crystal; symmetry; system; method; remark; result
Zr2As; I4/mmm; -2% uniaxial strain along [001]; PET-OMAD-S (machine-learned potential); -; volume 19.0 Å³/atom
V5Sn; Cmmm; -; PET-OMat-S (machine-learned potential); -; energy of formation -0.03 eV/atom
Hf2TiN2; R-3m; applied [0001]–[1-100] shear of +3.38%; DFT (r2SCAN); -; lowest optical phonon at the zone centre (negative if imaginary) 74.91 cm⁻¹
VInSbF6; P3; (0001) biaxial strain, ε = -1%; HSE12s; -; net moment 0.33 μB/atom
FeGeO3; Pmma; -; DFT-LDA; doubtful: it includes the strain energy of another functional's geometry; energy of formation -1.51 eV/atom
PtPd2Cu; P4/mmm; -; hybrid DFT (HSE06); without LO-TO splitting; top optical phonon 226 cm-1
Mo2AsP; Pmc21; -; mBEEF; -; energy of formation -0.37 eV/atom
V7Al; Cmmm; -; WC; -; calculated band gap 0.00 eV